La$_2$Ru (No. 139) / r²SCAN+rVV10 / magnetic moment 0.0 μB per atom
Ti$_3$Sn$_2$W$_2$O$_{16}$ (No. 41) / r²SCAN+rVV10 / magnetic moment 0.0 μB per atom
Ca3RuO6 (R-3) / r²SCAN / magnetic moment 0.2 μB per atom
Hf$_3$Ta$_2$C$_5$ (No. 71) / r²SCAN / magnetic moment 0.0 μB per atom
Na2SrLa2CdTe2O12 (P1) / r²SCAN / magnetic moment 0.0 μB per atom
GeO2 (Ia-3d) / r²SCAN / magnetic moment 0.0 μB per atom
TlAg$_{47}$S$_{24}$ (No. 6) / r²SCANh / magnetic moment 0.0 μB per atom
Rb$_2$B$_{10}$O$_{14}$(OH)$_4$·H$_2$O (No. 2) / r²SCAN / magnetic moment 0.0 μB per atom
Ba10Ca4MnMo5O30 (I4/m) / r²SCAN+U / magnetic moment 0.0 μB per atom
KW$_3$Te$_3$ (No. 148) / r²SCAN+rVV10 / magnetic moment 0.0 μB per atom
Ca$_5$Ir$_2$ICl (No. 140) / GGA-PBEsol / magnetic moment 0.0 μB per atom
Au$_5$Bi$_2$Sb$_4$ (No. 15) / r²SCAN+D4 / magnetic moment 0.0 μB per atom
Zn$_2$PCl (No. 122) / r²SCAN+rVV10 / magnetic moment 0.0 μB per atom
TiTaWC$_3$ (No. 156) / r²SCAN / magnetic moment 0.0 μB per atom
Tl$_2$GeO$_3$ (No. 19) / r²SCAN / magnetic moment 0.0 μB per atom
La2Hf3 (Cmcm) / r²SCAN / magnetic moment 0.0 μB per atom